Q: What does DFT (PBEsol) give for Ta<sub>5</sub>Bi intermetallic in P2/m?
A: The computed band gap E<sub>g</sub> is 0.0 eV.

Task: estimate the PET-MAD-S 1.6 (machine-learned potential) result for FrCuO in Cmcm.
Answer: B<sub>0</sub> 20 GPa